First-principles data

- orthorhombic In2S2Se (space group Imm2): MACE-MPA-0+D3(BJ) (machine-learned potential) formation energy from the elements -0.58 eV/atom
- orthorhombic CsMgZn3As3 (space group Pmm2), same cell size and shape as CsCdZn3As3: PET-OMAD-S (machine-learned potential) (remark: without LO-TO splitting) highest optical phonon frequency at Γ 298 cm-1
- trigonal ZrW2S2Se4 (space group P-3m1): rVV10 (remark: without LO-TO splitting) highest optical phonon frequency at Γ 319 cm-1
- tetragonal TiIr2Au (space group P4/mmm): HSE12 calculated E_gap 0.00 eV
- La2Sc2AlN5 (space group R3m): DFT-HSE06 formation energy from the elements -1.34 eV/atom
- cubic Ba2IrZnO6 (space group Fm-3m): PBEsol+SOC (remark: not the ground state) density of states within about 0.2 eV of the Fermi energy 0.507 states/eV per atom, max. atomic spin moment ms 0.810 μ_B, magnitude of the largest atomic orbital magnetic moment 0.084 μ_B
- tetragonal AgSn2 (space group I4/mcm): DFT-HSE06 density of states within about 0.2 eV of the Fermi energy 0.396 states/eV per atom
- Mg5CdIr4Ag2 (space group I4/mmm): DFT-HSE06 formation energy from the elements -0.25 eV/atom